DFT results

With r2SCAN, we obtain for Ni$_{3}$Pt$_{2}$Cu$_{2}$ in C2/m a ρ × λ (worst axis) of 11.5 ×10⁻¹⁶ Ω m² and a spin polarization P of the electric current of 48 %.
With r2SCAN, we obtain for Ti$_{5}$Te$_{4}$ in I4/m a ρ × λ (worst axis) of 77.9 ×10⁻¹⁶ Ω m².
With r2SCAN, we obtain for Mg$_{3}$In$_{4}$Ga in C2/m a ρ × λ (worst axis) of 13.3 ×10⁻¹⁶ Ω m².
With r2SCAN, we obtain for Ag$_{6}$Zn$_{5}$In in Cmmm a ρ × λ (worst axis) of 11.8 ×10⁻¹⁶ Ω m².
Calculations on Zr$_{2}$Ti$_{3}$Rh in R$\bar{3}$m with r2SCAN yield a ρ × λ (worst axis) of 15.1 ×10⁻¹⁶ Ω m².
With r2SCAN, we obtain for ZrNbAg in P4/nmm a ρ × λ (worst axis) of 16.2 ×10⁻¹⁶ Ω m².
Calculations on La2Ni4RhSi3 in P-4m2 with r2SCAN yield a ρ × λ (worst axis) of 34.5 ×10⁻¹⁶ Ω m².
With r2SCAN, we obtain for SrLa$_{2}$Cu$_{2}$ in P4/mbm a ρ × λ (worst axis) of 24.3 ×10⁻¹⁶ Ω m².
With r2SCAN, we obtain for MgPd$_{3}$ in P6$_{3}$/mmc a ρ × λ (worst axis) of 10.4 ×10⁻¹⁶ Ω m² and a spin polarization P of the electric current of 5 %.
With r2SCAN, we obtain for La$_{2}$TaPt$_{4}$Ge$_{3}$ in P$\bar{4}$m2 a ρ × λ (worst axis) of 26.4 ×10⁻¹⁶ Ω m².
Calculations on Sc$_{5}$InGa$_{2}$ in I4/mcm with r2SCAN yield a ρ × λ (worst axis) of 72.2 ×10⁻¹⁶ Ω m² and a spin polarization P of the electric current of 11 %.
Calculations on Zr$_{2}$VRh in P4/mmm with r2SCAN yield a ρ × λ (worst axis) of 21.9 ×10⁻¹⁶ Ω m².
With r2SCAN, we obtain for CaMg$_{2}$PtAl$_{3}$Ge$_{2}$ in Amm2 a ρ × λ (worst axis) of 31.0 ×10⁻¹⁶ Ω m².
With r2SCAN, we obtain for Mg$_{2}$Pd$_{5}$In in Pbam a ρ × λ (worst axis) of 20.6 ×10⁻¹⁶ Ω m².
Calculations on tetragonal Ni2DyP2 in I4/mmm with r2SCAN yield a ρ × λ (worst axis) of 17.1 ×10⁻¹⁶ Ω m².
Calculations on La$_{4}$BiAs$_{2}$ in Cmcm with r2SCAN+rVV10 yield a ρ × λ (worst axis) of 114 ×10⁻¹⁶ Ω m² and a spin polarization P of the electric current of -4 %.
With r2SCAN, we obtain for Pt3AlB in R-3c a ρ × λ (worst axis) of 19.5 ×10⁻¹⁶ Ω m².
With r2SCAN, we obtain for Sc$_{3}$Cu$_{4}$Ge$_{2}$Si$_{2}$ in Immm a ρ × λ (worst axis) of 52.8 ×10⁻¹⁶ Ω m².
Calculations on La$_{3}$Au$_{2}$Ga$_{4}$ in C2/m with r2SCAN yield a ρ × λ (worst axis) of 40.3 ×10⁻¹⁶ Ω m².
Calculations on HfRhP in P2$_{1}$/m with r2SCAN yield a ρ × λ (worst axis) of 58.1 ×10⁻¹⁶ Ω m².
Calculations on Sc$_{2}$NiRh in P4/mmm with r2SCAN yield a ρ × λ (worst axis) of 13.1 ×10⁻¹⁶ Ω m².
With r2SCAN, we obtain for Y$_{2}$CoSi in P2$_{1}$/m a ρ × λ (worst axis) of 60.1 ×10⁻¹⁶ Ω m².
Calculations on La10Ge3P3 in P-62m with r2SCAN yield a ρ × λ (worst axis) of 38.1 ×10⁻¹⁶ Ω m².
Calculations on CaGa$_{4}$Al$_{2}$ in Cmcm with r2SCAN yield a ρ × λ (worst axis) of 45.4 ×10⁻¹⁶ Ω m².
With r2SCAN+rVV10, we obtain for BaAgZnSb$_{2}$ in I$\bar{4}$m2 a ρ × λ (worst axis) of 30.6 ×10⁻¹⁶ Ω m².
With r2SCAN, we obtain for Rh$_{4}$Sn$_{3}$Bi in Pm a ρ × λ (worst axis) of 38.4 ×10⁻¹⁶ Ω m².
With r2SCAN, we obtain for ZrGeSb in P4/nmm a ρ × λ (worst axis) of 61.7 ×10⁻¹⁶ Ω m².
With r2SCAN, we obtain for YPt$_{6}$Cu$_{6}$ in Immm a ρ × λ (worst axis) of 21.7 ×10⁻¹⁶ Ω m².
With r2SCAN, we obtain for CuP4 in P21/c a ρ × λ (worst axis) of 28.4 ×10⁻¹⁶ Ω m².
Calculations on ZrWGe in Pnma with r2SCAN yield a ρ × λ (worst axis) of 30.2 ×10⁻¹⁶ Ω m².
With r2SCAN, we obtain for Fe$_{2}$Pd$_{8}$Sb in C2/m a ρ × λ (worst axis) of 20.6 ×10⁻¹⁶ Ω m² and a spin polarization P of the electric current of 47 %.
With r2SCAN, we obtain for WFePd6 in P4/mmm a ρ × λ (worst axis) of 45.6 ×10⁻¹⁶ Ω m².